Q: What does rev-vdW-DF2//r²SCAN+rVV10 give for an inhibitor layer of phenylphosphonic acid (bound by PhPO3H2 + OH* → PC6H6O3* + H2O) on methylated amorphous SiO2 (a model of SiOCH), with 2.8 Si-CH3 and 1.4 OH per nm² (1.45 nm² cell) (remark: r2SCAN+rVV10 missed its lab check on layers' densities and losses; another form might fill its gaps; one patch of a glass that a learned potential made; the slab may have a lower form)?
A: The maximum coverage before sites run out or added molecules gain over 0.5 eV less than the first is 0.7 molecules per nm².